{"compound": "a-HfO2 with a surface OH coverage of 6.7 per nm²", "system": "reaction PCl3 → PCl2* + Cl*, 1.19 nm² periodic slab model", "method": "r²SCAN+rVV10", "remark": "an unconfirmed saddle; one patch of a glass that a learned potential made; other bonds change too", "P–O separation at the saddle point for the bond that forms [Å]": 2.39, "Cl–Hf separation at the saddle point for the bond that forms [Å]": 3.06, "P–Cl separation at the saddle point for the bond that breaks [Å]": 2.25, "minimum possible magnitude of the transition state's imaginary frequency [cm^-1]": 60}
{"compound": "dried amorphous SiO2, with strained, exposed Si and 1.4 free OH per nm²", "system": "reaction PCl3 → PCl2* + Cl* (opening one of the surface's Si-O bonds), 1.45 nm² cell", "method": "r²SCAN+rVV10", "remark": "one patch of a glass that a learned potential made; the slab has a lower form", "P–O separation at the saddle point for the bond that forms [Å]": 2.04, "Cl–Si separation at the saddle point for the bond that forms [Å]": 3.53, "P–Cl separation at the saddle point for the bond that breaks [Å]": 2.09, "O–Si separation at the saddle point for the bond that breaks [Å]": 2.13, "minimum possible magnitude of the transition state's imaginary frequency [cm^-1]": 180, "zero-point energy correction to the transition-state energy relative to the separated reactants [eV]": 0.02}